First-principles data

gaseous IrO2Cl (name: chlorodioxoiridium) was studied in ωB97M-V//ωB97X-D3(BJ), where its singlet-to-triplet electronic energy change equals 0.57 eV.